At the RPBE level, cubic NScTi3 [Pm-3m] (under 1.5 GPa pressure) shows a near-Fermi-level density of states (DOS, window half-width ≈ 0.2 eV) of 1.112 states/eV per atom.
At the PBEsol+D3 level, trigonal Al2CaSi2 [P-3m1] (ε_biax = +2% in the (0001) plane) shows a near-Fermi-level density of states (DOS, window half-width ≈ 0.2 eV) of 0.169 states/eV per atom, an E_strained − E_unstrained of 8.268 meV atom⁻¹ and a mean in-plane stress σ∥ (positive = tensile) of 3.046 GPa.